Computed values

Calculations on CsRbC2N2 in Pmm2 with MACE-MPA-0 (machine-learned potential) (remark: doubtful: the cell and its end members may not have kept one structure) yield a mixing energy relative to RbCN and CsCN in the Pmmn structure of 13.69 meV per atom.